Simulation summary

Within ωB97X-D3(BJ), gaseous HfH4 is found to have a permanent dipole moment of 0.01 D.